[r2SCAN-D4//ωB97X-D3(BJ)] gaseous VCl3(NHMe), name: trichloro(methylamido)vanadium (remark: not checked against measurements; the double hybrid and the other functionals disagree; the ion is at best metastable): adiabatic ionization energy (AIE) = 8.13 eV